First-principles data

wurtzite aluminum nitride, Li-Sc pair (Li_Al–Sc_Al), charge +1, spin 3/2, about Cs symmetry, nucleus: Sc with 4 N at 2.03 to 2.08 Å, part of the defect, 3.02 Å from the atom with the most spin by HSE06 (remark: transition-metal guests' couplings missed their lab check) -> isotropic ⁴⁵Sc hyperfine coupling a 0.56 MHz, axial ⁴⁵Sc hyperfine coupling b (A∥ = a + 2b) 1.20 MHz
beta-Si3N4 (space group P63/m), Sc on Si's site, charge 0, spin 1/2, about Cs symmetry, nucleus: Sc with 4 N at 1.97 to 2.06 Å, part of the defect, 2.06 Å from the atom with the most spin by HSE06 (remark: transition-metal guests' couplings missed their lab check) -> isotropic ⁴⁵Sc hyperfine coupling a -19.0 MHz, axial ⁴⁵Sc hyperfine coupling b (A∥ = a + 2b) 2.62 MHz
orthorhombic hafnia (HfO2) (space group Pca2_1), N-Sc pair (N_O–Sc_Hf), charge +1, spin 1/2, on the O site with 3 Hf at a mean 2.10 Å, about C1 symmetry, nucleus: Sc with 6 O at 1.99 to 2.27 Å and 1 N at 2.08 Å, part of the defect, 2.08 Å from the atom with the most spin by PBEsol on HSE06 geometries (remark: transition-metal guests' couplings missed their lab check; the electron may be partly the host's own) -> isotropic ⁴⁵Sc hyperfine coupling a -7.30 MHz, axial ⁴⁵Sc hyperfine coupling b (A∥ = a + 2b) 3.72 MHz
HZO (HfZrO4) (space group Pc), F-Sc pair (F_O–Sc_Hf), polar orthorhombic phase, Hf and Zr in alternate (001) planes, charge +1, spin 1/2, on the O site with 2 Hf and 1 Zr at a mean 2.11 Å, about C1 symmetry, nucleus: Sc with 6 O at 2.07 to 2.25 Å and 1 F at 2.15 Å, part of the defect, 2.25 Å from the atom with the most spin by DD-PBE0 on HSE06 geometries (remark: transition-metal guests' couplings missed their lab check; a lower, rearranged state exists) -> isotropic ⁴⁵Sc hyperfine coupling a -8.78 MHz, axial ⁴⁵Sc hyperfine coupling b (A∥ = a + 2b) 0.91 MHz